DFT results

Task: estimate the LDA result for a 2D slab of ScSbSeTe$_2$ (biaxial strain ε$_∥$ = +2%) (remark: without LO-TO splitting).
Answer: ω$_{max}$(Γ) 246 cm⁻¹

Task: estimate the Stillinger-Weber (force field) result for rhombohedral ordered Hg$_{0.2}$Zn$_{0.8}$S (R3m) (-1% strain applied along the [1$\bar{1}$00] axis).
Answer: strain energy 0.428 meV/atom and uniaxial stress (tension positive) -0.627 GPa

Q: What does PBE give for trigonal Ba$_2$MnSnO$_6$ (P$\bar{3}$m1) (remark: without LO-TO splitting)?
A: The ω$_{max}$(Γ) is 601 cm⁻¹.

Task: estimate the PBE result for Sc5AlN6 (C2/m) (-0.5% uniaxial strain along [100]) (remark: doubtful: the gap is so narrow that the bands may be inverted).
Answer: electron effective mass m* 0.25 m_e

Q: What does PBEsol give for monoclinic Hf$_2$Ti$_3$VN$_6$ (Cm)?
A: The heat of formation is -1.76 eV atom⁻¹.

Task: estimate the PW91 result for fluorite-type lutetium dihydride.
Answer: density of states N(E) averaged over approximately E$_F$ ± 0.2 eV 0.193 states/eV per atom, ⟨v$_F$⟩ 7.154 10⁵ m/s, orientationally averaged unscreened plasma frequency 5.122 eV and direction-averaged resistivity scaling figure of merit (ρ$_{0λ}$) 13.73 10⁻¹⁶ Ω m²

Task: estimate the PBEsol result for Sr2HfZrO6 (P4/mmm) (at 4 GPa).
Answer: unit-cell edge length a 4.084 Å, cell length c 8.170 Å, ρ$_{calc}$ 6.593 g/cm^3, average nearest-neighbour interatomic distance 2.206 Å, shortest bond length from Zr to its first coordination sphere 2.042 Å and distance from zirconium to the furthest atom in its first coordination sphere 2.055 Å

Task: estimate the LDA result for trigonal HfNbTiO$_6$ (P3m1).
Answer: net magnetic moment μ 0.11 μB per atom